1. Nd3Te2(001) slab (Pnma): DFT-r2SCAN work function 3.08 eV